Calculated properties

We ran TPSS on trigonal Li<sub>14</sub>P<sub>2</sub>N<sub>6</sub>O<sub>3</sub> in P-3 (+2.4% (0001) biaxial strain, out-of-plane dimension fixed) and found that its electron effective mass is 0.59 electron masses.

We ran DFT-HSE06 on orthorhombic CsO<sub>2</sub>Cl in Cmcm (remark: doubtful) and found that its electron effective mass is 0.77 electron masses.

We ran rev-vdW-DF2 on HfZrO6 in Pm (remark: doubtful) and found that its electron effective mass is 1.04 electron masses.

We ran TPSS on a 2D slab of Ge<sub>2</sub>Bi<sub>2</sub>Se<sub>5</sub> (strained +1% along both in-plane axes) and found that its electron effective mass is 0.12 electron masses.

We ran DFT-HSE06 on rhombohedral CoCsS2 in R3m (on the lattice of CsIrS2) and found that its electron effective mass is 0.58 electron masses.

When triclinic C<sub>16</sub>H<sub>12</sub>N<sub>2</sub>O<sub>8</sub>PtS<sub>4</sub> in P-1 (at 6 GPa) is calculated with TM, the electron effective mass is 1.00 electron masses.

We ran HSE06+D3 on rhombohedral carbon disulfide in R-3m (remark: doubtful) and found that its electron effective mass is 1.30 electron masses.

We ran DFT-PBEsol on rhombohedral CaSnC<sub>2</sub>O<sub>6</sub> in R-3 and found that its electron effective mass is 1.13 electron masses.